{"formula": "HfZr2TiSi4", "sg": "Pm", "xc": "PBEsol", "density of states within about 0.2 eV of the Fermi level [states/eV per atom]": 0.267}
{"formula": "Nb5C2N3", "sg": "R-3m", "xc": "PBEsol", "density of states within about 0.2 eV of the Fermi level [states/eV per atom]": 0.433}
{"formula": "MnCoNi6", "sg": "R-3m", "case": "at 16 GPa", "xc": "r2SCAN", "density of states within about 0.2 eV of the Fermi level [states/eV per atom]": 0.962, "spin polarisation near the Fermi level [%]": -68.81, "largest spin moment on one atom [μB]": 3.316}
{"formula": "In", "sg": "I4/mmm", "xc": "PBE", "density of states within about 0.2 eV of the Fermi level [states/eV per atom]": 0.464, "mean Fermi velocity [10⁵ m/s]": 14.35}
{"formula": "PdNi3Al4", "sg": "P4/mmm", "xc": "rVV10", "density of states within about 0.2 eV of the Fermi level [states/eV per atom]": 0.400}
{"formula": "Ti3IrSi4", "sg": "Pm", "xc": "LDA", "density of states within about 0.2 eV of the Fermi level [states/eV per atom]": 0.556}
{"formula": "VTaC2", "sg": "I4_1/amd", "case": "+2% uniaxial strain along [100]", "xc": "PBEsol", "density of states within about 0.2 eV of the Fermi level [states/eV per atom]": 0.510, "energy relative to the unstrained cell [meV/atom]": 7.957, "uniaxial stress, positive in tension [GPa]": 12.25}
{"formula": "YReRh2Si2", "sg": "Cmmm", "xc": "WC", "density of states within about 0.2 eV of the Fermi level [states/eV per atom]": 0.692}
{"formula": "BC8 elemental tin", "xc": "PBE", "density of states within about 0.2 eV of the Fermi level [states/eV per atom]": 0.269}
{"formula": "PtCo3Si4", "sg": "Amm2", "case": "+1.5% biaxial strain in the (010) plane, other dimensions held", "xc": "PBE", "density of states within about 0.2 eV of the Fermi level [states/eV per atom]": 0.467, "spin polarisation near the Fermi level [%]": -36.37, "largest spin moment on one atom [μB]": 0.612}
{"formula": "Zr2MoN3", "sg": "P-3m1", "xc": "PBEsol", "density of states within about 0.2 eV of the Fermi level [states/eV per atom]": 0.499}
{"formula": "CuAlCr2Te6", "sg": "R3", "xc": "LDA", "density of states within about 0.2 eV of the Fermi level [states/eV per atom]": 0.511, "spin polarisation near the Fermi level [%]": 28.18, "largest spin moment on one atom [μB]": 3.155}
{"formula": "L12 MnPt3", "sg": "Pm-3m", "xc": "PBEsol", "density of states within about 0.2 eV of the Fermi level [states/eV per atom]": 0.832, "mean Fermi velocity [10⁵ m/s]": 3.819, "spin polarisation near the Fermi level [%]": 29.80, "largest spin moment on one atom [μB]": 3.597, "measured": "ordered moment 3.6 μB (Cu3Au type, for Mn, 77 K, neutron diffraction and magnetization)"}
{"formula": "CoPtNi2Si4", "sg": "Pm", "case": "+0.8% uniaxial strain along [100]", "xc": "PBE", "density of states within about 0.2 eV of the Fermi level [states/eV per atom]": 0.284, "energy relative to the unstrained cell [meV/atom]": 0.377, "uniaxial stress, positive in tension [GPa]": 1.078}
{"formula": "AgCu2In", "sg": "F-43m", "case": "at 4 GPa", "xc": "LDA", "density of states within about 0.2 eV of the Fermi level [states/eV per atom]": 0.264, "mean Fermi velocity [10⁵ m/s]": 12.92}
{"formula": "Cu4In", "sg": "P-6m2", "xc": "r2SCAN", "density of states within about 0.2 eV of the Fermi level [states/eV per atom]": 0.262}
{"formula": "ZrZn3", "sg": "I4/mmm", "case": "on the lattice of ZrAl3", "xc": "LDA", "density of states within about 0.2 eV of the Fermi level [states/eV per atom]": 0.749}
{"formula": "Ni2MnGa", "sg": "Fm-3m", "xc": "PBE", "density of states within about 0.2 eV of the Fermi level [states/eV per atom]": 0.674, "mean Fermi velocity [10⁵ m/s]": 4.173, "spin polarisation near the Fermi level [%]": -32.07, "largest spin moment on one atom [μB]": 3.230, "measured": "ordered moment 2.74 μB (L2_1, for Mn, extrapolated to 0 K by fit, polarised neutron scattering)"}
{"formula": "TaNbC", "sg": "P3m1", "xc": "LDA (VWN)", "density of states within about 0.2 eV of the Fermi level [states/eV per atom]": 0.316, "mean Fermi velocity [10⁵ m/s]": 3.376}
{"formula": "InBP2", "sg": "R3m", "case": "on the lattice of GaBP2", "xc": "r2SCAN", "density of states within about 0.2 eV of the Fermi level [states/eV per atom]": 0.056}
{"formula": "PtNiSi4", "sg": "R-3m", "case": "at 2.5 GPa", "xc": "PBE", "density of states within about 0.2 eV of the Fermi level [states/eV per atom]": 0.319}
{"formula": "HfCoNiSi2", "sg": "I-4m2", "case": "-3% uniaxial strain along [001]", "xc": "PBE", "density of states within about 0.2 eV of the Fermi level [states/eV per atom]": 0.611, "spin polarisation near the Fermi level [%]": -12.25, "largest spin moment on one atom [μB]": 0.525, "energy relative to the unstrained cell [meV/atom]": 7.777, "uniaxial stress, positive in tension [GPa]": -5.694}
{"formula": "AgAl", "sg": "P-6m2", "xc": "PBE", "density of states within about 0.2 eV of the Fermi level [states/eV per atom]": 0.239, "mean Fermi velocity [10⁵ m/s]": 10.02}
{"formula": "Zr2TiS6", "sg": "P-3m1", "xc": "r2SCAN", "density of states within about 0.2 eV of the Fermi level [states/eV per atom]": 0.263}